WMo3Se2Te6 (space group Pmm2)
functional: PBE
remark: doubtful: it includes the strain energy of another functional's geometry
energy of mixing ΔE_mix (reference states: Mo2SeTe3 and W2SeTe3, both in space group Pmm2): 3.535 meV per atom